{"formula": "bare (110)-oriented tungsten surface", "case": "surface W atom (bonded to 10 W, and to N and C of the adsorbate; 0.1 Å above the adsorbate-free surface's top heavy atom) beside reacted SiH2(NEt2)2 (split into C8H21N2Si (on W) and H (on W)), surface concentration Γ = 0.67 nm⁻²", "xc": "r²SCAN ΔSCF on r²SCAN+rVV10 geometries", "remark": "its lab check passed, but had no case like this; other products may be lower", "W 4f7/2 core-level binding energy relative to E_F (calibrated against one experimental peak) [eV]": 31.42, "W 4f7/2 core-level shift with respect to the substrate line [eV]": 0.03, "W 4f7/2 initial-state shift vs. the substrate line [eV]": 0.15, "relaxation contribution to the W 4f7/2 chemical shift with respect to the substrate peak [eV]": -0.12}